DFT results

Q: What does HSE06 give for the AsGa₃NSb(100) surface (Imm2) (slab thickness = 7.5 Å) (remark: doubtful: it includes the strain energy of another functional's geometry)?
A: The surface energy is 0.32 J/m2.

Q: What does r²SCAN+rVV10 give for the intermetallic FePt₂Ni₂(112̄0) surface (R3m) (slab thickness = 8.0 Å) (remark: doubtful: it includes the strain energy of another functional's geometry)?
A: The surface energy is 2.48 J/m2.

Q: What does MS1 give for the (100) surface of W2RuNi (I4/mmm) (5.7 Å film) (remark: doubtful: it includes the strain energy of another functional's geometry)?
A: The surface energy is 3.50 J/m2.

Q: What does r²SCAN+SOC give for the (100) surface of Pd3Se (Cmcm) (7.7 Å film) (remark: doubtful: it includes the strain energy of another functional's geometry)?
A: The surface energy is 1.34 J/m2.

Task: estimate the PET-OMAD-S (machine-learned potential) result for the intermetallic Zr₂TaRh(110) surface (P4/mmm) (slab thickness = 7.0 Å).
Answer: surface energy 1.79 J/m2

Q: What does EAM (force field) give for the intermetallic TaAu₅(101̄0) surface (P6̄2m) (slab thickness = 8.5 Å)?
A: The surface energy is 0.97 J/m2.

Task: estimate the PBEsol result for the intermetallic MgZrRh(001) surface (Pnma) (slab thickness = 12.2 Å).
Answer: surface energy 2.01 J/m2

Q: What does r2SCAN give for the (100) face of calcium lead telluride (Ca₄PbTe₅) (I4/mmm) (slab thickness = 4.5 Å)?
A: The surface energy is 0.48 J/m2.

Task: estimate the HSE06 result for the trirutile-type F₆GeLi₂(101) surface (slab thickness = 8.1 Å).
Answer: surface energy 0.25 J/m2

Q: What does HSE06 give for the Ca₈N₄P(001) surface (F4̄3m) (slab thickness = 10.5 Å) (remark: doubtful: it includes the strain energy of another functional's geometry)?
A: The surface energy is 0.44 J/m2.

Q: What does r2SCAN give for the AgBaSbSe₃(001) surface (P2₁/m) (slab thickness = 9.0 Å) (remark: doubtful: it includes the strain energy of another functional's geometry)?
A: The surface energy is 0.30 J/m2.

Task: estimate the PBEsol result for the (110) surface of Ag2BiSbSe4 (Imma) (11.4 Å film).
Answer: surface energy 0.34 J/m2